PBEsol predicts that tetragonal B$_{2}$SbAs (#115) (on the lattice of B2SbP) has a shear modulus (Hill average) of 111.9 GPa, a Young's modulus (Hill average) of 274.6 GPa, an elastic constant C11 of 335.9 GPa, an elastic constant C12 of 53.89 GPa and an elastic constant C13 of 109.4 GPa.